| compound | case | method | remark | result |
|---|---|---|---|---|
| H_i in a-Sn-Zn-O (Sn:Zn = 1:2) | 154-atom model no. 2 | r²SCAN + transition-state theory | a learned potential made the glass; not checked against measurements | H/D diffusivity ratio, DH/DD, at 100 °C 2.0; H/D diffusivity ratio, DH/DD, at 200 °C 1.9; H/D diffusivity ratio, DH/DD, at 300 °C 1.7; H/D diffusivity ratio, DH/DD, at 400 °C 1.5 |
| interstitial H in amorphous InGaZnO4 of low density (5.53 g/cm³) | 168-atom sample no. 2 | r²SCAN + transition-state theory | a learned potential made the glass; not checked against measurements | H/D diffusivity ratio, DH/DD, at 100 °C 3.0; H/D diffusivity ratio, DH/DD, at 200 °C 2.4; H/D diffusivity ratio, DH/DD, at 300 °C 2.0 |
| H_i in a-In-Ge-O (In:Ge = 5:1) | 155-atom model no. 2 | r²SCAN + transition-state theory | a learned potential made the glass; not checked against measurements | H/D diffusivity ratio, DH/DD, at 100 °C 1.4; H/D diffusivity ratio, DH/DD, at 200 °C 1.3; H/D diffusivity ratio, DH/DD, at 300 °C 1.3; H/D diffusivity ratio, DH/DD, at 400 °C 1.3 |